Simulation summary

Compound & Symmetry & Case & Functional & Remark & Result \\
\hline
α-cristobalite SiO2(101) with 4.9 single silanols per nm² & - & band of the rock of CH3 bonded to C (the higher in wavenumber of 2 such; one mode per cell) at the reacting site after the step O-H* + Hf(MeCp)2Me(OMe) → O-Hf(MeCp)Me(OMe)* + MeCpH, 1.6 nm² cell & r²SCAN+rVV10 & such values missed their lab check in r2SCAN+rVV10; the product may have lower forms & harmonic vibrational wavenumber ν̃ 1046 cm⁻¹; harmonic vibrational frequency upon H-to-D isotopic substitution 862 cm⁻¹ \\
shorted capacitor of wurtzite Al0.67Sc0.33N (0001) on Pt(111) and under Zr-ended ZrN(111) & - & 8 cation planes thick, ordered alloy with zigzag chains of the rarer cation, fcc Pt and rock-salt ZrN strained to fit the film, abrupt single-domain model, polarized toward the top interface & r²SCAN+rVV10 & the same calculation in HSE06 missed its lab check & electron Schottky barrier height with polarization pointing away from the interface 1.68 eV; EC − EF at the interface that the polarisation points towards 0.40 eV; hole barrier height for polarization directed away from the interface 1.33 eV; Schottky barrier for holes ΦBp (P toward the contact) 2.61 eV \\
amorphous indium gallium zinc oxide with an atomic ratio of In:Ga:Zn = 1:1:4 & - & O atom (bonded to 4 Zn; 3.73 Å from the defect) at an O vacancy (charge 0; the missing O was bonded to 1 Ga and 2 Zn; nearest metals Ga at 1.5 Å, Zn at 1.7 Å, Zn at 2.2 Å, Zn at 3.1 Å and Zn at 3.2 Å) & r2SCAN & such values missed their lab check; a learned potential made the glass & ¹⁷O quadrupole coupling constant (C_Q) -2.31 MHz; asymmetry ηQ of the quadrupole coupling tensor 0.53 \\
surface reaction BH₃(ads) + Cl(ads) → BH₂(ads) + HCl(ads) on Ru(0001) bearing 5.9 preadsorbed Cl per nm² & - & simulation cell of 1.02 nm² in the surface plane & r²SCAN+rVV10//rev-vdW-DF2 & the same calculation in rev-vdW-DF2 missed its lab check on clean surfaces' barriers & E_act vs. separately adsorbed reactants 1.75 eV; Ea,rev (from separately adsorbed products) 1.03 eV \\
Ge dangling bond (backed by three O) with added O near the interface of GeO2 on Ge(001) & - & a-GeO₂ side of interface 2, d = 3.6 Å & HISS & one site in one model; a nearby site is lower; a lower state of another sort isn't counted; the site was built around H, so may be tight; a lower structure may be missing; the passivant also bonds to other atoms; its rebonding leaves an atom further out short of a bond; not checked against measurements & energy released on binding a free O atom, with the defect in charge state 0 both before and after 5.08 eV; E_bind (isolated O atom reference, EF = EV + Eg/2 of Ge, > 0 if bound) 5.08 eV \\
ZnTe & F-43m & Sn on Zn's site, neutral, Sn relaxed off the site, like an interstitial beside a vacancy, 1e20 defects/cm³ & HSE06 (partly with r²SCAN force constants) + T-matrix and Boltzmann transport & the same calculation in r2SCAN missed its lab check & reduction in lattice thermal conductivity at room temperature 55 %; Δ(1/κ) at room temperature 69 m K/kW \\
c-BN & - & Be atom occupying a B lattice site neighboring a Be atom occupying a B lattice site, charge-state-specific ground-state geometry & HSEsol & the pair may not be bound; not checked against measurements & relaxation volume at charge -2, Fermi level at the top of the valence band 5.6 Å3; relaxation volume ΔV_rel of the -2 charge state, Fermi energy at the conduction band edge 4.6 Å3; lowest (most negative or least positive) strain derivative of the formation energy among defect orientations, (001) biaxial tension, charge state -2, Fermi level at the valence band maximum -232 meV/%; (dE_f/dε_∥)_max over orientations, (001) biaxial strain, tension positive, q = -2, EF = E_VBM -209 meV/%; strain derivative of the defect formation energy for uniaxial stress along [110] (tensile strain positive), charge state -2, EF at the VBM, minimum over defect orientations -118 meV/%; maximum strain derivative of the defect formation energy over orientations, uniaxial tension along [110], charge state -2, Fermi level at the VBM -99 meV/% \\
amorphous In-Zn mixed oxide with a molar In-to-Zn ratio of 2:1 & - & In atom (with a share of the trapped electrons; neighbours O at 2.08, 2.09, 2.13 and 2.33 Å; nearest metal In at 2.89 Å; 1.95 Å from the defect) at an O vacancy with one H 3.3 Å away (charge -1; as H on metal; the missing O was bonded to 3 In and 1 Zn; the metals nearest to the vacant site are In at 1.8 Å, In at 1.9 Å, In at 2.0 Å, In at 3.4 Å and In at 3.5 Å) & HSE06 on r²SCAN geometries & such values missed their lab check, which had only other elements; a learned potential made the glass; metals trap two of the electrons, and in HSE06 such forms are almost never as stable as charge +1 & C_Q (e²qQ/h) of ¹¹⁵In 121 MHz; asymmetry ηQ of the quadrupole coupling tensor 0.72 \\
zinc-blende Si₀.₅Ge₀.₅ & - & O at an interstitial site neighboring a P atom occupying a Ge lattice site, an ordered alloy, charge 0, spin 1/2, about Cs symmetry, nucleus: Si with 4 Ge at 2.40 to 2.41 Å, 5.98 Å from the atom with the most spin, mean of 2 alike & DD-PBE0 on HSE06 geometries & this charge is never the stable one; probably depends on the cell's size; sensitive to the k-mesh; the isotropic part lacks core polarization & ²⁹Si a_iso -26.5 MHz; ²⁹Si anisotropic HFCC A_aniso (A∥ = A_iso + 2A_aniso) -1.04 MHz \\
Si(100)-(2×1), with one H on each dimer atom & - & reaction Si-H* + SbCl3 → Si-SbCl2* + HCl (ligand exchange on a hydrogen-ended surface), 1.18 nm² cell & transition-state theory on ωB97M-V//r²SCAN+rVV10 & not checked against measurements; a lower path may exist & log10(k/s⁻¹) from the adsorbed state at 300 °C -6.5; log10(k/s⁻¹) from the adsorbed state at 400 °C -3.6 \\
beta-Ga₂O₃ & - & Li atom occupying a Ga lattice site, charge +1, at a 4-fold site of Ga, Cs symmetry, atom: the defect's Li, with 4 O as neighbours & RPBE at r²SCAN's lattice & the ground state's spin is unsure & highest single-atom vibrational wavenumber with all other atoms frozen 543 cm⁻¹ \\
SiH₂I₂* → SiHI₂* + H* elementary reaction on Si-terminated IrSi ((011) facet, axes b < a < c) with an I precoverage of 8.3 per nm² & - & simulation cell of 1.57 nm² in the surface plane & r²SCAN+rVV10//rev-vdW-DF2 & not checked against measurements; the layer rearranges into a higher form than its reference, and a lower one may exist; an adsorbed state may be short-lived & reaction energy with each species adsorbed separately 0.83 eV \\
amorphous Ga-Zn mixed oxide with a molar Ga-to-Zn ratio of 5:1 & - & Ga atom (bonded to 5 O; 3.65 Å from the defect) at an O vacancy (charge 0; the missing O was bonded to 3 Ga and 1 Zn; nearest metals Ga at 1.6 Å, Ga at 1.8 Å, Ga at 2.1 Å, Zn at 2.7 Å and Ga at 3.5 Å) & HSE06 on r²SCAN geometries & such values missed their lab check; a learned potential made the glass & C_Q(⁷¹Ga) 15.3 MHz \\
amorphous In-Ga oxide (In:Ga = 2:1) & - & nearest metal to an H on metal at interstitial H (charge -1) & LAK ΔSCF on r²SCAN geometries & not checked against measurements; a learned potential made the glass; without the cell's charged background, about 0.2 eV higher per unit of positive charge; some sites include a lasting rearrangement of the glass; most sites probably have a lower form & site-averaged In 3d CLS (21 In sites, site BE minus mean In BE in the defect-free film) -0.15 eV; lowest In 3d chemical shift from the mean indium binding energy in the defect-free film (21 sites where the atom is indium) -0.70 eV; ΔBE(In 3d) relative to the In mean in the defect-free film (max of 21 In sites) 0.43 eV; mean core-level binding-energy shift ΔEB of In 3d (4 sites bonded to 4 O and 1 H, zero at the In average of the defect-free film) -0.10 eV; mean core-level binding-energy shift ΔEB of In 3d (14 sites bonded to 5 O and 1 H, zero at the In average of the defect-free film) -0.21 eV; mean core-level binding-energy shift ΔEB of In 3d (3 sites bonded to 6 O and 1 H, zero at the In average of the defect-free film) 0.04 eV \\
MoO₂Br₂ adsorbed at 6.5 CH₃ nm⁻² precoverage on the Si-terminated tetragonal MoSi₂(112) surface & - & simulation cell of 1.24 nm² in the surface plane & rev-vdW-DF2 & the surface itself rearranges; the layer rearranges into a higher form than its reference, and a lower one may exist; it may split as it lands; the layer has a lower arrangement that the search missed; may include a further rebuilding of the surface & net Bader charge of the adsorbate -3.31 e; adsorbate-induced work function change 0.64 eV; maximum harmonic vibrational wavenumber of the adsorbate 581 cm⁻¹ \\
ordered Hf₀.₅Zr₀.₅O₂ & Pc & O monovacancy neighboring a Sr atom occupying a Hf lattice site, polar orthorhombic phase, alternating Hf/Zr (001) layers, charge state +1, S = 1/2, O site coordinated by 2 Hf and 1 Zr (average distance 2.11 Å), approximately C1 symmetry & r²SCAN on HSE06 geometries & this charge is never the stable one & combined contribution of all hafnium atoms to the net spin magnetisation -0.01 electrons; combined contribution of all oxygen atoms to the net spin magnetisation 1.02 electrons; combined contribution of all strontium atoms to the net spin magnetisation 0.01 electrons; combined contribution of all zirconium atoms to the net spin magnetisation -0.02 electrons \\
O/Al(111) at a coverage of 14.5 atoms/nm² & - & recoil ejection of Al from the surface, outward normal kick of 10.19 eV, Al site with 9 Al-Al and 3 Al-O bonds to the surface, 0.72 Å down from the uppermost atom, 0.83 nm² surface cell at 0 K, one trajectory & r²SCAN molecular dynamics & - & restoring force F acting on the recoiling Al atom at 6.4 fs 1.62 eV/Å; restoring force F acting on the recoiling Al atom at 13.06 fs 0.46 eV/Å; restoring force F acting on the recoiling Al atom at 18.69 fs 1.81 eV/Å; restoring force F acting on the recoiling Al atom at 25.83 fs 4.00 eV/Å; restoring force F acting on the recoiling Al atom at 32.57 fs 3.45 eV/Å; restoring force F acting on the recoiling Al atom at 42.06 fs 2.47 eV/Å \\
MgCp2 adsorbed on hydroxylated hexagonal La2O3(0001), with 10.0 OH per nm² & - & molecularly adsorbed at 0.83 per nm² & r²SCAN+rVV10 & partly dissociated, with a bond stretched by over 18%; one of several forms of this termination; the surface is metastable, as it has a lower form; a bond of the surface opens & slab deformation energy 1.19 eV; adsorbate distortion energy 1.79 eV; interaction energy of the deformed adsorbate and surface -4.66 eV; nonlocal dispersion component of E_ads -0.65 eV \\
adsorbed SiH₃N(CH₃)₂ on Si-terminated NiSi₂(111) carrying 15.6 pre-adsorbed Ni per nm² & - & simulation cell of 1.15 nm² in the surface plane & RPBE//rev-vdW-DF2 & the same calculation in rev-vdW-DF2 missed its lab check on clean surfaces; it binds differently on the clean surface & change in adsorbate binding energy from the clean surface (positive = weakened, negative = strengthened) -1.23 eV \\
aqueous conversion of [Te(C2HO4)(OH)3(H2O)2] (octahedral, singlet, ligand bound by 1 carboxyl O, protonated at carboxyl O) to [Te(C2O4)(OH)2(H2O)2] (octahedral, singlet, ligand bound by 2 carboxyl O) & - & balanced by liquid water; ligand, in any protonation state: oxalate & ωB97M-V/SMD//B3LYP-D4 with 12 explicit outer waters and a learned potential's vibrations & not checked against measurements; unsure by about 10 kJ/mol & standard Gibbs free energy change at 25 °C 16.0 kJ mol⁻¹ \\
TaB₂ & P6/mmm & Au at an interstitial site & r2SCAN & not checked against measurements; the ideal crystal is unstable in this method; it pushes an atom of B off its site & Au defect formation energy (reference: elemental bulk Au) 8.91 eV \\
silicon-rich hydrogenated amorphous silicon nitride (SiN:H) with 13% H (modelled as Si52N56H16) & - & reaction Si-Si + NH3 → Si-NH2 + H-Si of one molecule with one Si-Si bond, at one 2.43 Å bond picked for a low transition state, with the attacked Si bonded to 3 N and 1 Si, and the leaving Si to 1 H, 2 N and 1 Si at angles of 106°, 110° and 117° to the bond, at the transition state & r²SCAN+rVV10 & the glass is a bond-switching model; other bonds change too; the highest of 2 saddles; leaves out any barrier to the bond's final parting; a higher saddle may lie on the way & Bader charge on the attacked Si atom 1.93 e; leaving Si Bader charge 2.92 e; net atomic charge of the molecule's N from Bader analysis -1.48 e; Bader charge on the transferred H atom 0.32 e \\
amorphous In-Zn oxide (In:Zn = 1:1) & - & Zn atom (bonded to 4 O; 3.90 Å from the defect) at interstitial H (charge -1; as H on metal; nearest metals Zn at 1.6 Å, Zn at 1.7 Å, In at 3.3 Å, Zn at 3.5 Å and In at 3.6 Å) & r2SCAN & not checked against measurements; a learned potential made the glass; usually not the lowest form at this charge; without the cell's charged background, about 0.2 eV higher per unit of positive charge; with the core hole its sign may differ & ΔEB(Zn 1s, initial state) with respect to the pristine-film Zn average 0.22 eV; initial-state ΔBE(Zn 1s) vs. the same atom without the defect 0.03 eV \\
a-InGaZnO₄ (6.9 OH/nm²) & - & band of the O-H stretch of weakly hydrogen-bonded OH bonded to two Zn (one mode per cell) at the reacting site after the step O-H* + TiCl4 → O-TiCl3* + HCl, lateral cell size 1.2 nm² & PBEsol & not checked against measurements; one small patch, and a learned potential made the glass; the product may have lower forms & IR intensity per cell from the dynamic dipole normal to the surface 30 km/mol \\